Simulation summary

PBEsol+DMFT gives an Ag-on-Ni substitution (12-fold site) in Ni5InP (P4/mmm) (1 in 20) a largest paramagnetic-state d-shell local moment at long times of 0.056 μ_B and a largest equal-time local magnetic moment of any d shell of 0.987 μ_B. PBEsol+DMFT predicts that a sheet of NbCoTe2 (Cmce) (1 layer) has a largest paramagnetic-state d-shell local moment at long times of 0.329 μ_B, a largest equal-time local magnetic moment of any d shell of 1.738 μ_B and a quasiparticle mass enhancement factor m*/m_b of 1.409.